Computed values

## TaBO4 (I41/amd), gap: G0W0, wavelength: 589, thickness: 500
an independent-particle absorption spectrum (r2SCAN, shifted to G0W0's gap) results
calculated energy of the absorption threshold above the fundamental gap: 0.17 eV
index of refraction at 589 nm: 2.10
Δn(589 nm): 0.063

## O3-NaCrO2 (R-3m), gap: own, wavelength: 589, thickness: 500
r2SCAN+U results
calculated energy of the absorption threshold above the fundamental gap: 0.30 eV
calculated Kane energy at the minimum direct band gap: 0.02 eV
index of refraction at 589 nm: 2.14
Δn(589 nm): 0.222

## Ba5Y8Mn4O21 (I4/m), gap: HSE06, wavelength: 589, thickness: 500
an independent-particle absorption spectrum (r2SCAN+U, shifted to HSE06's gap) results
calculated energy of the absorption threshold above the fundamental gap: 0.81 eV
index of refraction at 589 nm: 2.04
Δn(589 nm): 0.029

## As₄Ba₄Ti (P4̄3n), gap: HSE06, wavelength: 589, thickness: 500
an independent-particle absorption spectrum (r2SCAN+rVV10, shifted to HSE06's gap) results
calculated energy of the absorption threshold above the fundamental gap: 0.02 eV
index of refraction at 589 nm: 3.65
Δn(589 nm): 0.000

## As₃₂CdMg₇Si₁₆Zn₈ (I4̄), gap: own, wavelength: 589, thickness: 500
DFT (r2SCAN) results
calculated energy of the absorption threshold above the fundamental gap: 0.28 eV
calculated Kane energy at the minimum direct band gap: 0.00 eV
index of refraction at 589 nm: 3.53
Δn(589 nm): 0.099

## Ca4MgO5 (I4), gap: HSE06, wavelength: 589, thickness: 500
an independent-particle absorption spectrum (r2SCAN, shifted to HSE06's gap) results
calculated energy of the absorption threshold above the fundamental gap: 0.31 eV
index of refraction at 589 nm: 1.83
Δn(589 nm): 0.002

## Ga2MoO6 (P42/mnm), gap: HSE06, wavelength: 589, thickness: 500
an independent-particle absorption spectrum (r2SCAN, shifted to HSE06's gap) results
calculated energy of the absorption threshold above the fundamental gap: 0.87 eV
index of refraction at 589 nm: 2.55
Δn(589 nm): 0.150

## GeMg₇S₂₄Zn₁₆ (Pm), gap: own, wavelength: 589, thickness: 500
DFT (r2SCAN) results
calculated energy of the absorption threshold above the fundamental gap: 0.47 eV
calculated Kane energy at the minimum direct band gap: 0.00 eV
index of refraction at 589 nm: 2.33
Δn(589 nm): 0.012

## Ba5Nb4O15 (P-3m1), gap: HSE06, wavelength: 589, thickness: 500
an independent-particle absorption spectrum (r2SCAN, shifted to HSE06's gap) results
calculated energy of the absorption threshold above the fundamental gap: 0.41 eV
index of refraction at 589 nm: 2.19
Δn(589 nm): 0.107

## Ruddlesden–Popper Sr3Ti2O7 (I4/mmm), gap: HSE06, wavelength: 589, thickness: 500
an independent-particle absorption spectrum (r2SCAN, shifted to HSE06's gap) results
calculated energy of the absorption threshold above the fundamental gap: 0.35 eV
index of refraction at 589 nm: 2.18
Δn(589 nm): 0.028

## Ca3Ti2O7 (Cmc21), gap: HSE06, wavelength: 589, thickness: 500
an independent-particle absorption spectrum (r2SCAN, shifted to HSE06's gap) results
calculated energy of the absorption threshold above the fundamental gap: 0.14 eV
index of refraction at 589 nm: 2.17
Δn(589 nm): 0.036
experimental value: refractive index 2.16 (at 589 nm, along c)

## pyrochlore Ge₂In₂O₇, gap: HSE06, wavelength: 589, thickness: 500
an independent-particle absorption spectrum (r2SCAN, shifted to HSE06's gap) results
calculated energy of the absorption threshold above the fundamental gap: 0.90 eV
index of refraction at 589 nm: 2.02
Δn(589 nm): 0.000

## Cu₂MgS₄Sn (I4̄2m), gap: HSE06, wavelength: 589, thickness: 500
an independent-particle absorption spectrum (r2SCAN, shifted to HSE06's gap) results
calculated energy of the absorption threshold above the fundamental gap: 0.03 eV
index of refraction at 589 nm: 2.77
Δn(589 nm): 0.253

## O₁₀SnTi₄ (P1̄), gap: HSE06, wavelength: 589, thickness: 500
an independent-particle absorption spectrum (r2SCAN+rVV10, shifted to HSE06's gap) results
calculated energy of the absorption threshold above the fundamental gap: 0.54 eV
index of refraction at 589 nm: 2.42
Δn(589 nm): 0.196

## Ba₃Mo₂O₉ (R3̄c), gap: HSE06, wavelength: 589, thickness: 500
an independent-particle absorption spectrum (r2SCAN, shifted to HSE06's gap) results
calculated energy of the absorption threshold above the fundamental gap: 0.13 eV
index of refraction at 589 nm: 2.15
Δn(589 nm): 0.130

## Mg₃O₆Te (R3̄), gap: HSE06, wavelength: 589, thickness: 500
an independent-particle absorption spectrum (r2SCAN, shifted to HSE06's gap) results
calculated energy of the absorption threshold above the fundamental gap: 0.45 eV
index of refraction at 589 nm: 1.76
Δn(589 nm): 0.004